Calculated properties

CaLa2CBi [P4/mmm], neutral vacancy on the Bi sublattice, 30-atom cell, from the pure elements by DFT-PBEsol -> energy of formation 4.11 eV
Zr4GaC3 [P63/mmc], neutral Ga-on-Zr antisite (6-fold site), 48-atom cell, from the pure elements by SevenNet-0 (machine-learned potential) -> energy of formation 4.06 eV
Zn3La2Mg3 [R3m], neutral antisite La on the Mg sublattice (next to 4 La, 4 Mg and 6 Zn), 32-atom cell, from the pure elements by PET-OMat-S (machine-learned potential) -> energy of formation 1.18 eV
TaHfK2O6 [Fm-3m], neutral interstitial N atom, 40-atom cell, from the pure elements by PET-MAD-S 1.6 (machine-learned potential) -> energy of formation 0.58 eV
Al3AgNi2 [P4/mmm], neutral antisite Ni on the Ag sublattice, 24-atom cell, from the pure elements by DFT (LDA) (remark: doubtful: it includes the strain energy of another functional's geometry) -> energy of formation -0.30 eV
Si6CGe5 [P1], neutral C-on-Ge antisite (site 3 of 3), 36-atom cell, from the pure elements by DFT-PBEsol -> energy of formation 1.11 eV
AlFe8Ti3 [P3m1], neutral vacancy on the Fe sublattice (site 1 of 4), 36-atom cell, from the pure elements by DFT-PBEsol -> energy of formation 2.48 eV
Rb2O [R-3m], neutral interstitial H atom, 24-atom cell, Rb-rich by DFT-PBEsol -> energy of formation -1.16 eV
MnScLi2Se4 [P2/m], neutral vacancy on the Mn sublattice, 32-atom cell, from the pure elements by DFT (r2SCAN) -> energy of formation 3.31 eV
Y2MnNiO6 [C2/m], neutral Mn-on-Y antisite, 40-atom cell, from the pure elements by DFT-PBEsol -> energy of formation 6.20 eV
GaFeRbF6 [P312], neutral Rb self-interstitial, 27-atom cell, from the pure elements by DFT-PBEsol -> energy of formation -0.21 eV
AlGa3Ba2 [Fmmm], neutral vacancy on the Ba sublattice (next to 2 Al and 10 Ga), 24-atom cell, from the pure elements by WC (remark: doubtful: it includes the strain energy of another functional's geometry) -> energy of formation 3.43 eV
MoGeO4 [I4_1md], neutral vacancy on the Ge sublattice, 24-atom cell, from the pure elements by DFT-PBEsol (remark: doubtful) -> energy of formation 1.75 eV
Al2Ga6N5P3 [Pm], neutral vacancy on the Ga sublattice (site 6 of 6), 32-atom cell, from the pure elements by DFT (r2SCAN) (remark: doubtful) -> energy of formation 3.26 eV
Ti3In [Pm-3m], neutral In-on-Ti antisite, 32-atom cell, In-rich by DFT-PBEsol -> energy of formation 0.06 eV
W2Ta2S3Se5 [P3m1], neutral antisite Se on the W sublattice (site 1 of 2), 48-atom cell, from the pure elements by PET-OMat-S (machine-learned potential) (remark: doubtful: it includes the strain energy of another functional's geometry) -> energy of formation 4.67 eV